DFT results

## amorphous SiO2 with 4.1 OH per nm², tricarbonyl(1,3-cyclohexadiene)ruthenium adsorbed on a full inhibitor layer of butylphosphonic acid (bound by BuPO3H2 + OH* → PC4H10O3* + H2O; 3.4 per nm²), 1.45 nm² cell
HSE06-D3(BJ)//r²SCAN+rVV10 results
remark: not checked against measurements; one patch of a glass that a learned potential made; the slab has a lower form
non-dissociative adsorption energy (negative if bound): -0.76 eV

## bare ruthenium(0001), tetrakis(ethylmethylamido)hafnium adsorbed on a full inhibitor layer of acetic acid (bound by AcOH → C2H3O2* + ½ H2; 7.6 per nm²), 1.57 nm² supercell
rev-vdW-DF2//r²SCAN+rVV10 results
remark: not checked against measurements; the inhibitors move aside, over an unknown barrier
non-dissociative adsorption energy (negative if bound): -0.58 eV

## bare Mo(110), MoO2Cl2 adsorbed on a full inhibitor layer of pyrrole (bound by pyrrole → C4H4N* + ½ H2; 4.6 per nm²), less one molecule per cell,, 1.54 nm² cell
rev-vdW-DF2//r²SCAN+rVV10 results
remark: not checked against measurements; the inhibitors move aside, over an unknown barrier
non-dissociative adsorption energy (negative if bound): -3.96 eV

## bare W(110), Mo(CO)6 adsorbed on a full inhibitor layer of 1,3-dimethylimidazol-2-ylidene (bound by IMe → C5H7N2* + ½ H2; 3.4 per nm²), less one molecule per cell,, 1.48 nm² cell
rev-vdW-DF2//r²SCAN+rVV10 results
remark: not checked against measurements; the adsorbed molecule has taken so much charge that it has all but reacted
non-dissociative adsorption energy (negative if bound): -3.78 eV

## clean TiN (100) facet, MoCl5 adsorbed on a full inhibitor layer of butanethiol (bound by BuSH → C4H9S* + ½ H2; 5.6 per nm²), less one molecule per cell,, 1.78 nm² supercell
r²SCAN+rVV10 results
remark: not checked against measurements; the adsorbed precursor is ionized, so this holds only at about one per cell; the reference layer relaxed to a lower form
non-dissociative adsorption energy (negative if bound): -1.16 eV

## amorphous Si3N4 with 4.3 NH2 and 4.3 NH per nm², trichloro(cyclopentadienyl)hafnium adsorbed on a full inhibitor layer of acetic acid (bound by AcOH + NH2* → C2H3O2* + NH3; 4.3 per nm²), less one molecule per cell,, 1.16 nm² cell
r²SCAN+rVV10 results
remark: not checked against measurements; one patch of a glass that a learned potential made; the slab has a lower form
non-dissociative adsorption energy (negative if bound): -1.46 eV

## amorphous Al$_2$O$_3$ with 7.2 OH/nm², Mo(CO)6 adsorbed on a full inhibitor layer of bis(dimethylamino)dimethylsilane (bound by SiMe2(NMe2)2 + H* → SiC4H12N* + C2H7N; 1.8 per nm²), 1.11 nm² supercell
ωB97M-V//r²SCAN+rVV10 results
remark: not checked against measurements; one patch of a glass that a learned potential made; the slab has a lower form
non-dissociative adsorption energy (negative if bound): -0.58 eV

## bare copper(111), tetraisopropoxohafnium adsorbed on a full inhibitor layer of butanethiol (bound by BuSH → C4H9S* + ½ H2; 6.1 per nm²), less one molecule per cell,, 1.48 nm² supercell
rev-vdW-DF2//r²SCAN+rVV10 results
remark: not checked against measurements
non-dissociative adsorption energy (negative if bound): -0.76 eV